La₂AlSi (space group Amm2, #38) by optB88-vdW => lowest optical phonon at the zone centre (negative if imaginary) 70.73 cm⁻¹